Simulation summary

| Crystal | Space group | Case | Functional | Remark | Principal ²⁵Mg hyperfine value (smallest in size) [MHz] | Principal ²⁵Mg hyperfine value (middle in size) [MHz] | Principal ²⁵Mg hyperfine value (largest in size) [MHz] |
|---|---|---|---|---|---|---|---|
| 4H-carborundum | P6_3mc, no. 186 | C-Mg pair (C_i–Mg_Si), 4H polytype, charge -1, spin 1/2, on the quasi-cubic site of Si, about Cs symmetry, nucleus: Mg with 5 C at 2.05 to 2.22 Å, part of the defect, 2.22 Å from the atom with the most spin | HSE06 | the isotropic part lacks core polarization | 0.77 | 0.86 | 1.11 |
| gallium mononitride | - | P-Mg pair (P_N–Mg_Ga), charge 0, spin 1/2, about C3v symmetry, nucleus: Mg with 3 N at 1.99 Å and 1 P at 2.49 Å, part of the defect, 2.49 Å from the atom with the most spin | HSE06 | the isotropic part lacks core polarization | 3.03 | 8.29 | 8.29 |